{"formula": "trigonal Al2Cr4O9 (0001) surface", "sg": "P-3c1", "xc": "r²SCAN", "surface energy γ [J/m2]": 1.7}
{"formula": "hexagonal Ba7Ga3 (10-12) surface", "sg": "P63mc", "xc": "r2SCAN+rVV10", "surface energy γ [J/m2]": 0.5}
{"formula": "cubic Mo3Ru (100) surface", "sg": "Pm-3n", "xc": "r²SCAN", "surface energy γ [J/m2]": 3.0}
{"formula": "orthorhombic Mg3CdV4F16 (100) surface", "sg": "Cmm2", "xc": "r2SCAN+U", "surface energy γ [J/m2]": 0.7}
{"formula": "monoclinic TaNb4S4 (10-1) surface", "sg": "Pm", "xc": "r²SCAN", "surface energy γ [J/m2]": 1.3}
{"formula": "tetragonal Th2MoO5 (211) surface", "sg": "I4/m", "xc": "r²SCAN", "surface energy γ [J/m2]": 1.4}
{"formula": "monoclinic Tl6Cd2Br3Cl7 (21-1) surface", "sg": "Pm", "xc": "r2SCAN+rVV10", "surface energy γ [J/m2]": 0.3}
{"formula": "hexagonal ordered Ge0.5Si0.5 (20-21) surface", "sg": "P-6m2", "xc": "r2SCAN+rVV10", "remark": "may be polar", "surface energy γ [J/m2]": 1.4}
{"formula": "tetragonal Cu6SnWS8 (110) surface", "sg": "P-4m2", "xc": "r²SCAN", "surface energy γ [J/m2]": 0.4}
{"formula": "monoclinic Sc5Zr2B13 (10-1) surface", "sg": "Pm", "xc": "r²SCAN", "surface energy γ [J/m2]": 2.4}
{"formula": "rhombohedral NaSn6Ge24WTe32 (11-20) surface", "sg": "R3m", "xc": "r2SCAN+rVV10", "remark": "perhaps lowered by a distortion", "surface energy γ [J/m2]": 0.4}
{"formula": "orthorhombic ScTi2Al3 (151) surface", "sg": "Cmmm", "xc": "GGA-PBEsol", "surface energy γ [J/m2]": 1.7}
{"formula": "orthorhombic La5Sc (010) surface", "sg": "Cmcm", "xc": "LDA", "surface energy γ [J/m2]": 0.9}
{"formula": "orthorhombic KGd(CO3)2 (110) surface", "sg": "Pmc21", "xc": "r²SCAN", "surface energy γ [J/m2]": 0.5}
{"formula": "Ag12Cu4TeBr15", "sg": "I-43m", "case": "(211) surface", "xc": "r²SCAN", "remark": "perhaps lowered by a distortion", "surface energy γ [J/m2]": 0.1}
{"formula": "monoclinic Ca2MgMoO6 (001) surface", "sg": "P21/c", "xc": "GGA-PBEsol", "surface energy γ [J/m2]": 1.2}
{"formula": "cubic Ca3ZnO (100) surface", "sg": "Pm-3m", "xc": "GGA-PBEsol", "surface energy γ [J/m2]": 0.6}
{"formula": "trigonal PdInTe2 (0001) surface", "sg": "P-3m1", "xc": "r2SCAN+rVV10", "surface energy γ [J/m2]": 0.1}
{"formula": "orthorhombic Ag2BiIF4 (100) surface", "sg": "Pnma", "xc": "r²SCAN", "surface energy γ [J/m2]": 0.1}
{"formula": "cubic V2TcFe (211) surface", "sg": "Fm-3m", "xc": "r²SCAN", "surface energy γ [J/m2]": 2.9}
{"formula": "cubic Ce2Y2O7 (111) surface", "sg": "Fd-3m", "xc": "r2SCAN+rVV10", "remark": "may be polar", "surface energy γ [J/m2]": 1.0}
{"formula": "hexagonal Laves phase HfAl2 (20-21) surface", "xc": "r²SCAN", "surface energy γ [J/m2]": 1.8}
{"formula": "tetragonal La2BeB7 (001) surface", "sg": "P4bm", "xc": "r²SCAN", "surface energy γ [J/m2]": 2.1}
{"formula": "Hf2C", "sg": "P42/mnm", "case": "(110) surface", "xc": "r²SCAN", "surface energy γ [J/m2]": 2.4}
{"formula": "orthorhombic TiZnGa2 (012) surface", "sg": "Pmma", "xc": "r²SCAN", "surface energy γ [J/m2]": 1.3}
{"formula": "hexagonal WRu6Si (0001) surface", "sg": "P-6m2", "xc": "r²SCAN", "surface energy γ [J/m2]": 2.3}
{"formula": "hexagonal Zr4PbO2 (10-13) surface", "sg": "P63/mmc", "xc": "r²SCAN", "surface energy γ [J/m2]": 1.2}
{"formula": "monoclinic FeTaO4 (010) surface", "sg": "P2/c", "xc": "r²SCAN", "surface energy γ [J/m2]": 0.9}
{"formula": "rhombohedral NaCrF6 (101) surface", "sg": "R-3", "xc": "r2SCAN+U", "surface energy γ [J/m2]": 0.1}
{"formula": "orthorhombic TiTa3Si2 (100) surface", "sg": "Cmmm", "xc": "GGA-PBEsol", "surface energy γ [J/m2]": 2.9}
{"formula": "hexagonal WAlC2 (20-23) surface", "sg": "P63/mmc", "xc": "r²SCAN", "surface energy γ [J/m2]": 1.8}
{"formula": "rhombohedral Mg3Ni5Pt (0001) surface", "sg": "R-3m", "xc": "r²SCAN", "surface energy γ [J/m2]": 1.7}